Simulation summary

1. rhombohedral KLiBi2O6 [R32]: GGA-PBEsol atomic volume 14 Å³/atom
2. tetragonal IrRh [P4/mmm]: GGA-PBE atomic volume 14 Å³/atom
3. cubic SnS2 (tin(IV) sulfide) [Fd-3m], +0.75% (001) biaxial strain: PET-OMat-S (machine-learned potential) atomic volume 24 Å³/atom
4. cubic LiCd [Pm-3m]: GGA-PBEsol atomic volume 17 Å³/atom